{"formula": "AgCsF₆Zr", "sg": "P312, no. 149", "case": "Arᵢ[0] defect, 27-atom cell, chemical potentials of the pure elements", "xc": "HSE06", "remark": "doubtful: it includes the strain energy of another functional's geometry", "formation energy [eV]": 0.42}
{"formula": "BrI₂KSr", "sg": "Cmcm, no. 63", "case": "Vac_{I}[0] defect, 30-atom cell, chemical potentials of the pure elements", "xc": "r2SCAN+rVV10", "remark": "doubtful: it includes the strain energy of another functional's geometry", "formation energy [eV]": 4.21}
{"formula": "Au₃Sb₂Sn", "sg": "I4/mmm, no. 139", "case": "Vac_{Au}[0] defect (next to 5 Sb and 1 Sn), 30-atom cell, chemical potentials of the pure elements", "xc": "LDA", "remark": "doubtful: it includes the strain energy of another functional's geometry", "formation energy [eV]": 0.13}
{"formula": "AsCSc₃", "sg": "Cmcm, no. 63", "case": "Vac_{As}[0] defect, 30-atom cell, chemical potentials of the pure elements", "xc": "PBEsol", "formation energy [eV]": 3.79}